DFT results

When a slab model of the (001) surface of Rb2CaH4 (about 15 Å thick, with F for the outermost H) is calculated with GGA-PBEsol, the electron affinity is 0.70 eV. We ran PET-OMat-S (machine-learned potential) on FeCoNi [Imm2] and found that its lowest optical phonon at the zone centre (negative if imaginary) is 144.0 cm⁻¹. When a Ta-on-W substitution in trigonal NbWSe3Te [P3m1] (1 in 4) is calculated with rVV10 (remark: doubtful), the density of states within about 0.4 eV of the Fermi level is 0.585 states/eV per atom. We ran optB88-vdW on monoclinic RuNiSi2(100) [P2_1] (13.7 Å film) (remark: doubtful: it includes the strain energy of another functional's geometry) and found that its surface energy is 2.57 J/m². When a freestanding sheet of In2AlGaSe4 is calculated with GGA-PBEsol, the electron affinity is 3.84 eV. When tetragonal AlIn4Ga3N8 [P-4] is calculated with GGA-PBE, the mean electron mass is 0.07 electron masses. When Sn substituting for Al (next to 2 Al, 4 Cu and 4 Ru) in RuCuAl3 [I4mm] (1 in 15) is calculated with optB88-vdW (remark: doubtful: it includes the strain energy of another functional's geometry), the substitution energy is 1.69 eV. When MnP-type nickel germanide is calculated with DFT-LDA, the density of states within about 0.2 eV of the Fermi level is 0.291 states/eV per atom. We ran PBE+D3 on the (010) surface of Be3ZnO4 [Amm2] (17.0 Å film) (remark: doubtful: it includes the strain energy of another functional's geometry) and found that its surface energy is 1.64 J/m². When MnMoN2 [P63/mmc] is calculated with DFT-LDA, the lattice constant a is 2.799 Å, the lattice constant c is 10.38 Å, the density is 8.440 g/cm³, the mean distance to the nearest neighbour is 2.052 Å and the shortest distance between two atoms is 2.031 Å. When HfPtSSe3 [Pm] is calculated with PBE+D3(BJ), the lattice constant a is 5.763 Å, the lattice constant b is 3.682 Å, the lattice constant c is 6.043 Å, the density is 8.323 g/cm³, the mean distance to the nearest neighbour is 2.496 Å and the β of the conventional cell is 90.87 °. When monoclinic GeSiN2O [P2_1] is calculated with MACE-MPA-0 (machine-learned potential), the volume is 13.2 Å³ per atom. We ran HSE06@PBE on HfZrBr7Cl [P1] and found that its calculated band gap is 4.22 eV. We ran RPBE on tetragonal AgNiIn(100) [I4mm] (4.7 Å film) and found that its work function is 4.09 eV. When cubic Li2AgIn(110) [F-43m] (6.9 Å film) is calculated with r2SCAN meta-GGA, the calculated band gap is 0.00 eV. When the (11-20) surface of V2MnCoSb2 [R3m] (4.1 Å film) is calculated with r2SCAN meta-GGA (remark: doubtful), the work function is 4.26 eV. When orthorhombic In3PAsSb(010) [Imm2] (4.4 Å film) is calculated with HSE03, the ionization potential is 5.06 eV. We ran GGA-PBEsol on a Si-on-Al substitution (site 1 of 4) in rhombohedral Al4PAs3 [R3m] (under +3% of biaxial strain in the (0001) plane ({111} on the underlying cubic axes), 1 in 16) and found that its substitution energy is 1.63 eV. When tetragonal FeCoPtNi [P4mm] is calculated with PET-OMat-S (machine-learned potential), the lowest optical phonon at the zone centre (negative if imaginary) is 105.3 cm⁻¹. We ran DFT-LDA on B2 nickel monoaluminide and found that its density of states within about 0.2 eV of the Fermi level is 0.412 states/eV per atom and its mean Fermi velocity is 7.050 10⁵ m/s. We ran GGA-PBE on the (11-20) surface of CuSi2P3 [P3m1] (7.5 Å film) and found that its mean distance to the nearest neighbour is 2.235 Å, its distance between the film's outermost nuclei is 6.354 Å and its shortest distance between two atoms is 2.146 Å. When orthorhombic SrCuO2(001) (8.0 Å film) is calculated with LDA+U, the electron affinity is 3.88 eV. We ran GGA-PBEsol on monoclinic indium monotelluride [C2/m] and found that its lattice constant a is 12.24 Å, its lattice constant b is 4.436 Å, its lattice constant c is 4.771 Å, its density is 6.606 g/cm³, its mean distance to the nearest neighbour is 2.862 Å and its β of the conventional cell is 109.8 °. As measured, InTe (I4/mcm) has a density of 6.29 g/cm³ (298 K). We ran vdW-DF-cx on orthorhombic TaW(010) [Cmmm] (13.9 Å film) and found that its density of states within about 0.2 eV of the Fermi level is 0.833 states/eV per atom. When orthorhombic HfTiGe2O8 [Immm] is calculated with GGA-PBEsol, the highest zone-centre vibration of the computed cell is 817.6 cm⁻¹ and the energy of mixing from HfGeO4 and TiGeO4 in the Cmmm structure is 3.988 meV/atom. We ran RPBE on a neutral V vacancy in VW2N3 [R32] (24-atom cell, from the pure elements) (remark: doubtful: it includes the strain energy of another functional's geometry) and found that its defect formation energy is -0.41 eV. We ran GGA-PBE on an Al-on-Sn substitution (site 2 of 2) in monoclinic Sn2GeSiO8 [Pm] (12.5% Al) and found that its lattice constant a is 4.543 Å, its lattice constant b is 3.009 Å, its lattice constant c is 9.211 Å, its mean distance from the doped site to its 6 nearest neighbours is 1.944 Å and its change in volume per atom is -1.565 %. We ran GGA-PBE on a freestanding sheet of rhombohedral Ga2TeSe [R3m] (2 layers) and found that its hole mass (harmonic mean over directions) is 0.211 m_e. When a Sb-on-Si substitution (site 7 of 11) in trigonal SnSi11 [P3m1] (1 in 44) is calculated with PW91 (remark: doubtful: it includes the strain energy of another functional's geometry), the substitution energy is 0.91 eV. When monoclinic Bi4Se3S3 [P2/m] is calculated with PBE0 (remark: doubtful: it includes the strain energy of another functional's geometry), the energy of mixing from Bi2Se3 and Bi2S3 in the R-3m structure is 6.683 meV/atom. When WMo6 [C2/m] is calculated with WC, the density of states within about 0.2 eV of the Fermi level is 0.615 states/eV per atom. We ran GGA-PBEsol on L21 CrCo2Si (remark: doubtful: the average over energy may be far from the value at the Fermi level itself, and can even change the other way) and found that its spin polarisation near the Fermi level is 95.73 %.